DFT results

* amorphous InGaZnO4 of low density (5.24 g/cm³), Ga atom (bonded to 4 O; 3.37 Å from the defect) at an O vacancy (charge 0; the missing O was bonded to 2 In and 2 Zn; nearest metals In at 1.7 Å, Zn at 1.9 Å, In at 2.1 Å, Zn at 2.1 Å and Ga at 3.4 Å): r2SCAN (remark: such values missed their lab check; a learned potential made the glass) gallium-71 quadrupolar coupling C_Q 23.5 MHz, EFG asymmetry parameter η 0.13
* amorphous In-Ga oxide (In:Ga = 1:5), Ga atom (bonded to 4 O; 3.65 Å from the defect) at an O vacancy (charge +2; the missing O was bonded to 3 Ga; nearest metals Ga at 2.1 Å, Ga at 2.6 Å, Ga at 2.7 Å, Ga at 3.1 Å and Ga at 3.4 Å): r2SCAN (remark: such values missed their lab check; a learned potential made the glass; includes a lasting rearrangement of the glass) gallium-71 quadrupolar coupling C_Q -12.1 MHz, EFG asymmetry parameter η 0.82
* amorphous In-Ga-Zn-O (In:Ga:Zn = 1:3:2), Ga atom (bonded to 4 O; to 5 O without the defect; 2.42 Å from the defect) at an O vacancy holding one H (charge -1; as H on metal; the missing O was bonded to 1 In and 3 Ga; nearest metals Ga at 1.8 Å, Ga at 2.2 Å, In at 2.2 Å, Ga at 2.4 Å and Ga at 3.0 Å): HSE06 on r2SCAN geometries (remark: such values missed their lab check; a learned potential made the glass; metals trap two of the electrons, and in HSE06 such forms are almost never as stable as charge +1; includes a lasting rearrangement of the glass; the sign means little, as η is near 1) gallium-71 quadrupolar coupling C_Q 14.6 MHz
* amorphous In-Ga-Zn-O (In:Ga:Zn = 3:1:1), Ga atom (bonded to 4 O; 3.17 Å from the defect) at an O vacancy holding one H (charge +1; as H on metal; the missing O was bonded to 3 In; nearest metals In at 2.1 Å, In at 2.1 Å, In at 2.1 Å, Ga at 3.5 Å and In at 3.8 Å): HSE06 on r2SCAN geometries (remark: such values missed their lab check; a learned potential made the glass) gallium-71 quadrupolar coupling C_Q -19.1 MHz
* amorphous In-Ga-Zn oxide (In:Ga:Zn = 3:2:1), Ga atom (bonded to 5 O; 2.50 Å from the defect) at an O vacancy holding two H (charge +2; as one H on metal and a hydroxyl; the missing O was bonded to 2 In and 1 Zn; nearest metals In at 1.9 Å, Zn at 2.3 Å, In at 2.6 Å, Ga at 2.9 Å and Ga at 3.3 Å): r2SCAN (remark: such values missed their lab check; a learned potential made the glass) gallium-71 quadrupolar coupling C_Q 17.7 MHz, EFG asymmetry parameter η 0.16
* amorphous In-Ga-Zn-O (In:Ga:Zn = 2:1:1), Ga atom (bonded to 6 O; to 5 O without the defect; 2.83 Å from the defect) at interstitial H (charge +1; as a hydroxyl; nearest metals In at 2.6 Å, In at 2.8 Å, Ga at 2.8 Å, In at 2.9 Å and Ga at 3.1 Å): HSE06 on r2SCAN geometries (remark: such values missed their lab check; a learned potential made the glass; the sign means little, as η is near 1) gallium-71 quadrupolar coupling C_Q -4.3 MHz
* amorphous In-Ga-Zn-O (In:Ga:Zn = 2:3:1), Ga atom (bonded to 4 O; 3.03 Å from the defect) at interstitial H (charge -1; as a hydroxyl; nearest metals Ga at 2.5 Å, In at 2.5 Å, Ga at 2.6 Å, Ga at 3.0 Å and Ga at 3.0 Å): HSE06 on r2SCAN geometries (remark: such values missed their lab check; a learned potential made the glass; it may ionize in a larger cell; metals trap two of the electrons, and in HSE06 such forms are almost never as stable as charge +1) gallium-71 quadrupolar coupling C_Q -9.8 MHz
* amorphous In-Ga-Zn oxide (In:Ga:Zn = 4:1:1), Ga atom (bonded to 4 O; 2.84 Å from the defect) at interstitial H (charge -1; as a hydroxyl; nearest metals In at 2.6 Å, In at 2.6 Å, Zn at 2.7 Å, In at 2.8 Å and In at 2.8 Å): HSE06 on r2SCAN geometries (remark: such values missed their lab check; a learned potential made the glass; metals trap two of the electrons, and in HSE06 such forms are almost never as stable as charge +1) gallium-71 quadrupolar coupling C_Q 10.9 MHz
* amorphous In-Ga-Zn-O (In:Ga:Zn = 1:4:1), Ga atom (bonded to 4 O at 1.83 to 1.89 Å), pristine, quenched model 1: HSE06 on r2SCAN geometries (remark: such values missed their lab check; a learned potential made the glass) gallium-71 quadrupolar coupling C_Q -21.2 MHz
* amorphous GaZnO_x (Ga/Zn = 2/1), Ga atom (bonded to 4 O; 2.37 Å from the defect) at an O vacancy holding one H (charge +1; as H on metal; the missing O was bonded to 2 Ga and 2 Zn; nearest metals Ga at 1.8 Å, Zn at 2.1 Å, Ga at 2.4 Å, Zn at 2.6 Å and Ga at 3.4 Å): r2SCAN (remark: such values missed their lab check; a learned potential made the glass; the sign means little, as η is near 1) gallium-71 quadrupolar coupling C_Q -23.5 MHz, EFG asymmetry parameter η 0.97
* amorphous In-Ga-Zn-O (In:Ga:Zn = 5:1:3), Ga atom (bonded to 4 O; 3.13 Å from the defect) at an O vacancy holding one H (charge +1; as H on metal; the missing O was bonded to 2 In and 2 Zn; nearest metals Zn at 1.7 Å, In at 2.5 Å, In at 2.7 Å, Zn at 2.8 Å and Ga at 3.1 Å): LAK on r2SCAN geometries (remark: such values missed their lab check; a learned potential made the glass; includes a lasting rearrangement of the glass) gallium-71 quadrupolar coupling C_Q 11.8 MHz
* amorphous In-Ga-Zn-O (In:Ga:Zn = 1:1:2), Ga atom (bonded to 5 O; 3.74 Å from the defect) at interstitial H (charge -1; as H on metal; nearest metals Zn at 1.5 Å, In at 2.0 Å, In at 3.3 Å, Zn at 3.6 Å and In at 3.7 Å): HSE06 on r2SCAN geometries (remark: such values missed their lab check; a learned potential made the glass; usually not the lowest form at this charge; includes a lasting rearrangement of the glass) gallium-71 quadrupolar coupling C_Q -21.8 MHz